Task: estimate the HSE06 result for Ga3AlPAs3 (Pmm2) (ε_[100] = -3%, uniaxial).
Answer: volume 21.8 Å³ per atom